formula; space group; case; observed; method; remark; γ_surf [J/m²]
(11-20)-oriented Cd2MgO3 surface; P3m1; 7.0 Å film; -; r2SCAN; -; 0.96
(100)-oriented Si2CGe surface; Pmn2_1; 4.9 Å film; -; PBEsol; -; 1.12
(11-20)-oriented AlGa2As3 surface; P3m1; 6.0 Å film; -; PBE+D3(BJ); doubtful: it includes the strain energy of another functional's geometry; 0.90
(010)-oriented NiIrSi2 surface; Pmc2_1; 6.0 Å film; -; PET-OMat-S (machine-learned potential); -; 2.57
(10-10)-oriented wurtzite aluminum phosphide surface; P6_3mc; 10.0 Å film; -; LAK; doubtful: it includes the strain energy of another functional's geometry; 0.98
(110)-oriented Al2CuNi surface; P4/mmm; 6.1 Å film; -; PET-OMat-S (machine-learned potential); -; 1.26
(100)-oriented Sn2SSe surface; Pmn2_1; 8.2 Å film; -; LDA; -; 0.52
(010)-oriented Al2Ru3Nb surface; Cmmm; 19.1 Å film; -; PET-OMat-S (machine-learned potential); -; 2.09
(100)-oriented Pt2GeSi surface; Pmma; 7.5 Å film; -; LDA; doubtful: it includes the strain energy of another functional's geometry; 1.14
(100)-oriented CuNiCoMo surface; I-4m2; 5.4 Å film; -; EAM (force field); -; 1.80
(110)-oriented cubic tantalum carbide surface; -; 7.9 Å film; TaC (phase not stated): mean surface energy 1.29 J/m² (1373 K); PET-MAD-S 1.6 (machine-learned potential); -; 3.62
(311)-oriented body-centered cubic niobium surface; -; 5.5 Å film; Nb (Im-3m): mean surface energy 2.1 J/m² (high temperature, printed temperature unit doubtful); PW91; doubtful: it includes the strain energy of another functional's geometry; 2.44
InGaAlN3; P21; (001) surface, 4.9 Å film; -; PBEsol; -; 2.07
LaMgSi; I41md; (110) surface, 4.6 Å film; -; PET-OMat-S (machine-learned potential); -; 0.87
(010)-oriented Sn8AuPd surface; C222; 5.8 Å film; -; PBEsol; -; 0.39
(11-20)-oriented Si3CGe2 surface; P3m1; 7.3 Å film; -; PBEsol; -; 0.71
TaW; Cmmm; (010) surface, 4.6 Å film; -; PBEsol; doubtful: it includes the strain energy of another functional's geometry; 3.01
(11-20)-oriented AlGa2PAs2 surface; P3m1; 5.9 Å film; -; PBE+D3(BJ); doubtful: it includes the strain energy of another functional's geometry; 0.95
(001)-oriented gamma-CuTi surface; -; 17.8 Å film; -; PBE; -; 2.52
(010)-oriented W3Ge2Si4 surface; Fmm2; 6.9 Å film; -; PBE; -; 1.85
(10-11)-oriented AlAg4 surface; R-3m; 5.0 Å film; -; r2SCAN; -; 0.97
(110)-oriented zinc-blende mercury sulfide surface; -; 4.2 Å film; -; PBE; doubtful: it includes the strain energy of another functional's geometry; 0.11
(100)-oriented Ti2CaSrO6 surface; I-42m; 8.1 Å film; -; MACE-MPA-0+D3(BJ) (machine-learned potential); -; 1.34
(010)-oriented AuCoSi2 surface; Pmc2_1; 6.0 Å film; -; PBE; -; 1.33